Simulation summary

We ran PET-OMat-S (machine-learned potential) on Ta2Ni2Sn (Cmmm, #65) (at the lattice parameters of Zr2Ni2Sn) and found that its lowest optical phonon frequency at Γ (imaginary shown as negative) is 53.35 cm^-1.

When TiNbMoP3 (R3) is calculated with DFT-r2SCAN, the lowest optical phonon frequency at Γ (imaginary shown as negative) is 199.0 cm^-1.